Simulation summary

Q: What does PBEsol ΔSCF on r2SCAN+rVV10 geometries give for a C atom (bonded to 3 H and N; one of 8 alike) of intact adsorbed Hf(NMe2)4 on HfO2(001) (monoclinic, clean surface) (adsorbed at a surface density of 0.95 × 10¹⁴ per cm²) (remark: not checked against measurements; the surface is metastable, as it has a lower form; partly dissociated, with a bond stretched by over 18%; includes a rearrangement of the slab)?
A: The core-level C 1s binding-energy shift relative to C bonded to 3 H and N in gaseous Hf(NMe2)4, a mean over 8 such atoms is -0.52 eV.

Task: estimate the PBEsol ΔSCF on r2SCAN+rVV10 geometries result for a C atom (bonded to 2 C and Si) of intact adsorbed SiPh(OMe)3 on dried a-SiO2 with strained, exposed Si atoms and 1.4 free OH groups per nm² (adsorbed at a surface density of 0.69 × 10¹⁴ per cm²) (remark: not checked against measurements; one small patch, and a learned potential made the glass; the surface is metastable, as it has a lower form; at best metastable, as a reacted form is lower).
Answer: core-level C 1s binding-energy shift (relative to C bonded to 2 C and Si in gaseous SiPh(OMe)3) 0.82 eV